Calculations on Cr (Im-3m) with PBEsol yield a density of states within about 0.4 eV of the Fermi level of 0.780 states/eV per atom. Calculations on orthorhombic HfO2(0 0 1) (Pbca, no. 61) (thickness t = 5.1 Å) with HSE06@PBE yield a theoretical band gap of 4.84 eV. When bulk HfO2 (phase not stated) is measured, the band gap is 5.8 eV (approximate value). Calculations on rhombohedral GeSb2Se2Te2 (R3m, no. 160) with HSE06 yield a theoretical band gap of 0.47 eV. Calculations on orthorhombic Al5PAs4(1 0 0) (Imm2, no. 44) (thickness t = 8.0 Å) with HSE06+D3(BJ) yield a theoretical smallest direct gap of 1.905 eV. With PBE, we obtain for a neutral lead vacancy (V_Pb) in hexagonal PbZr3Hf2 (P-6m2, no. 187) (24-atom simulation cell) a density of states within about 0.4 eV of the Fermi level of 0.997 states/eV per atom. Calculations on LaSO (Cmce) with PBE0@PBE yield a theoretical smallest direct gap of 3.994 eV. Calculations on a neutral lanthanum vacancy (V_La) (site 2 of 2) in C-type La2O3 (40-atom cell, La-rich growth conditions) with PBEsol yield a formation energy of 12.92 eV. With revPBE, we obtain for a freestanding sheet of BiSnSbTe4 an electron affinity of 4.30 eV.